With r²SCAN+D3(BJ)-ATM, we obtain for a sheet of ZrP2O6F2 in P-3m1 (3 layers) an E_vac − E_CBM of 3.46 eV.
Calculations on the silver iron oxide(001) surface in C2/c, no. 15 (9.9 Å thick) with HSE06 hybrid DFT (remark: doubtful) yield an E_vac − E_CBM of 3.47 eV.
Calculations on the C40 chromium disilicide(0001) surface (10.5 Å thick) with HSE06 hybrid DFT yield an E_vac − E_CBM of 3.89 eV.
With MS1, we obtain for the (11-20) surface of SrAuP in P-6m2 (6.4 Å film) an E_vac − E_CBM of 3.52 eV.